Calculated properties

double perovskite NbScCa2O6 was studied in derived from HSE06 under pressure (with r2SCAN's cells and pressures), where its decrease in the difference between the HSE06 minimum direct and fundamental gaps for a 1% volume expansion equals 0.000 meV.